Simulation summary

## monoclinic Mo3SSe6TeV (space group Pm)
MACE-MPA-0 (machine-learned potential) results
remark: doubtful: it includes the strain energy of another functional's geometry
energy of mixing from Mo3VS2Se6 and Mo3VTe2Se6 in the Pm structure: -4.140 meV/atom